Simulation summary

[r2SCAN] rutile SnO2 [P42/mnm], vacancy of O, charge +2 (remark: such values missed their lab check): initial-state O 1s BE shift vs. pristine bulk (one atom, 2.5 Å from defect center) = 1.44 eV, mean O 1s BE shift vs. defect-free bulk in the initial-state approximation (4 atoms 2.8 Å from the defect centre, lower-valued of 2 groups at this distance) = 0.96 eV, initial-state ΔE_B(O 1s) w.r.t. perfect crystal (avg. of 2 atoms at r = 2.8 Å from defect center, higher-valued of 2 site types at this r) = 0.99 eV, mean initial-state O 1s binding energy shift of 2 atoms at 2.9 Å from the defect centre, relative to the pristine crystal = 0.92 eV, mean initial-state O 1s binding energy shift of 2 atoms at 3.2 Å from the defect centre, relative to the pristine crystal = 0.76 eV, initial-state O 1s BE shift vs. pristine bulk (one atom at 3.5 Å from the defect center, lower-valued of 2 distinct environments there) = 0.52 eV
[r2SCAN] α-quartz silicon dioxide [P3₂21, no. 154], B–C complex (B_Si–C_O), q = +1 (remark: such values missed their lab check): initial-state O 1s BE shift vs. pristine bulk (one atom, 1.9 Å from defect center) = 3.92 eV, initial-state O 1s BE shift vs. pristine bulk (one atom, 2.0 Å from defect center) = 1.45 eV, initial-state O 1s BE shift vs. pristine bulk (one atom, 2.1 Å from defect center) = 1.64 eV, initial-state Si 2p BE shift vs. pristine bulk (one atom, 2.1 Å from defect center) = 1.09 eV, initial-state O 1s BE shift vs. pristine bulk (one atom, 2.7 Å from defect center) = 1.12 eV, initial-state O 1s BE shift vs. pristine bulk (one atom, 3.1 Å from defect center) = 1.01 eV
[r2SCAN] α-aluminium oxide, Ge–vacancy complex (Ge_Al–Va_Al), q = -2 (remark: such values missed their lab check): mean initial-state O 1s binding energy shift of 3 atoms at 1.7 Å from the defect centre, relative to the pristine crystal = -0.86 eV, mean initial-state O 1s binding energy shift of 3 atoms at 2.6 Å from the defect centre, relative to the pristine crystal = -0.88 eV, mean initial-state O 1s binding energy shift of 3 atoms at 2.7 Å from the defect centre, relative to the pristine crystal = -0.94 eV, mean initial-state O 1s binding energy shift of 3 atoms at 4.6 Å from the defect centre, relative to the pristine crystal = -0.25 eV, mean initial-state O 1s binding energy shift of 3 atoms at 4.7 Å from the defect centre, relative to the pristine crystal = -1.87 eV
[r2SCAN] monoclinic zirconium oxide [P2₁/c, no. 14], Ru substituting for Zr (Ru_Zr), q = -2 (remark: such values missed their lab check): initial-state O 1s BE shift vs. pristine bulk (one atom, 2.0 Å from defect center) = -0.19 eV, initial-state O 1s core-level shift (CLS, binding-energy scale) from the perfect lattice for one atom in the shell 2.1 Å from the defect center, ranked 3rd of the shell's 3 site classes by decreasing value = -0.48 eV, initial-state ΔE_B(O 1s) w.r.t. perfect crystal (one atom at r = 2.1 Å from defect center, 2nd highest value of 3 site types at this r) = -0.22 eV, initial-state O 1s BE shift vs. pristine bulk (one atom at 2.1 Å from the defect center, highest-valued of 3 distinct environments there) = -0.06 eV, initial-state O 1s BE shift vs. pristine bulk (one atom, 2.2 Å from defect center) = -0.49 eV, initial-state O 1s BE shift vs. pristine bulk (one atom, 2.3 Å from defect center) = -0.60 eV
[r2SCAN] monoclinic hafnium dioxide [P2₁/c, no. 14], Al–vacancy complex (Al_Hf–Va_O), +1 charge state, on the oxygen site with 3 hafnium neighbors between 2.04 and 2.14 Å (remark: such values missed their lab check): initial-state O 1s BE shift vs. pristine bulk (one atom at 3.3 Å from the defect center, lower-valued of 2 distinct environments there) = 0.23 eV, initial-state ΔE_B(O 1s) w.r.t. perfect crystal (one atom at r = 3.3 Å from defect center, higher-valued of 2 site types at this r) = 0.36 eV, initial-state O 1s core-level shift (CLS, binding-energy scale) from the perfect lattice for one atom in the shell 3.6 Å from the defect center, ranked 3rd of the shell's 3 site classes by decreasing value = 0.15 eV, initial-state ΔE_B(O 1s) w.r.t. perfect crystal (one atom at r = 3.6 Å from defect center, 2nd highest value of 3 site types at this r) = 0.36 eV, initial-state O 1s BE shift vs. pristine bulk (one atom at 3.6 Å from the defect center, highest-valued of 3 distinct environments there) = 0.51 eV, initial-state O 1s BE shift vs. pristine bulk (one atom, 3.7 Å from defect center) = 0.29 eV
[r2SCAN] beta-Ga2O3 [C2/m], C on O's site next to N on O's site, charge +1, on the O site with 3 Ga at 1.84 to 1.94 Å (remark: such values missed their lab check): mean initial-state O 1s binding energy shift of 2 atoms at 4.3 Å from the defect centre, relative to the pristine crystal = 0.58 eV, mean initial-state O 1s binding energy shift of 2 atoms at 5.3 Å from the defect centre, relative to the pristine crystal = 0.52 eV
[r2SCAN] bixbyite indium sesquioxide [Ia3̄, no. 206], Sn–O complex (Sn_In–Oᵢ), +1 charge state, on the indium site with 6 oxygen neighbors between 2.13 and 2.23 Å (remark: such values missed their lab check): initial-state O 1s BE shift vs. pristine bulk (one atom, 3.0 Å from defect center) = 0.91 eV, initial-state O 1s BE shift vs. pristine bulk (one atom, 3.4 Å from defect center) = 0.19 eV, initial-state O 1s BE shift vs. pristine bulk (one atom at 3.7 Å from the defect center, lower-valued of 2 distinct environments there) = 0.20 eV, initial-state ΔE_B(O 1s) w.r.t. perfect crystal (one atom at r = 3.7 Å from defect center, higher-valued of 2 site types at this r) = 0.30 eV
[r2SCAN] InGaZnO4 [P2/m], Hf on In's site next to Hf on In's site, Ga and Zn ordered in rows, charge +2, on the In site with 6 O at 2.17 to 2.23 Å (remark: such values missed their lab check): mean initial-state O 1s binding energy shift of 2 atoms at 1.3 Å from the defect centre, relative to the pristine crystal = 0.53 eV, mean initial-state O 1s binding energy shift of 2 atoms at 2.6 Å from the defect centre, relative to the pristine crystal = 0.47 eV, mean initial-state O 1s binding energy shift of 2 atoms at 2.8 Å from the defect centre, relative to the pristine crystal = 0.47 eV, mean initial-state O 1s binding energy shift of 2 atoms at 3.1 Å from the defect centre, relative to the pristine crystal = 0.69 eV, mean initial-state O 1s binding energy shift of 2 atoms at 3.4 Å from the defect centre, relative to the pristine crystal = 0.46 eV, mean initial-state O 1s binding energy shift of 2 atoms at 3.6 Å from the defect centre, relative to the pristine crystal = 0.43 eV
[r2SCAN] HZO [Pc, no. 7], Ta substituting for Hf (Ta_Hf), polar orthorhombic phase, alternating Hf/Zr (001) layers, charge state +1 (remark: such values missed their lab check): initial-state O 1s BE shift vs. pristine bulk (one atom, 1.9 Å from defect center) = 0.70 eV, mean O 1s BE shift vs. defect-free bulk in the initial-state approximation (2 atoms 2.0 Å from the defect centre, lower-valued of 2 groups at this distance) = 0.43 eV, initial-state ΔE_B(O 1s) w.r.t. perfect crystal (one atom at r = 2.0 Å from defect center, higher-valued of 2 site types at this r) = 0.51 eV, initial-state O 1s BE shift vs. pristine bulk (one atom, 2.1 Å from defect center) = 0.44 eV, mean initial-state O 1s binding energy shift of 2 atoms at 2.2 Å from the defect centre, relative to the pristine crystal = 0.29 eV, initial-state O 1s BE shift vs. pristine bulk (one atom, 3.3 Å from defect center) = 0.12 eV
[r2SCAN] wurtzite ZnO [P63mc], interstitial O, charge 0 (remark: such values missed their lab check): initial-state O 1s BE shift vs. pristine bulk (one atom, 3.6 Å from defect center) = 0.05 eV, initial-state O 1s BE shift vs. pristine bulk (one atom, 4.1 Å from defect center) = -0.12 eV